Calculated properties

| formula | system | functional | remark | result |
|---|---|---|---|---|
| amorphous InGaZnO₄ (a-InGaZnO₄) | nearest metal to an H on metal at an O vacancy holding two H (charge 0) | HSE06 on r²SCAN geometries | such values missed their lab check; a learned potential made the glass; some sites aren't minima in HSE06; some sites include a lasting rearrangement of the glass | zinc-67 quadrupolar coupling magnitude C_Q averaged across 14 sites where the atom is zinc 18.6 MHz; minimum magnitude of the ⁶⁷Zn quadrupolar coupling constant C_Q over 14 sites where that atom is Zn 11.2 MHz; maximum magnitude of the ⁶⁷Zn quadrupolar coupling constant C_Q over 14 sites where that atom is Zn 34.3 MHz; 1σ spread in the magnitude of C_Q(⁶⁷Zn) across 14 Zn sites 7.0 MHz; size of the quadrupole coupling C_Q of ⁶⁷Zn (mean over the 8 sites where it's bonded to 3 O and 1 H) 19.6 MHz; size of the quadrupole coupling C_Q of ⁶⁷Zn (mean over the 3 sites where it's bonded to 4 O and 1 H) 14.5 MHz |
| amorphous In-Ga-Zn oxide (In:Ga:Zn = 3:1:1) | nearest metal to an H on metal at an O vacancy holding one H (charge -1; with two electrons trapped on metals) | r²SCAN | such values missed their lab check; a learned potential made the glass; most sites may ionize in a larger cell; most sites are probably less stable than at charge +1 | zinc-67 quadrupolar coupling magnitude C_Q averaged across 5 sites where the atom is zinc 19.2 MHz; minimum magnitude of the ⁶⁷Zn quadrupolar coupling constant C_Q over 5 sites where that atom is Zn 15.6 MHz; maximum magnitude of the ⁶⁷Zn quadrupolar coupling constant C_Q over 5 sites where that atom is Zn 24.2 MHz; 1σ spread in the magnitude of C_Q(⁶⁷Zn) across 5 Zn sites 3.3 MHz |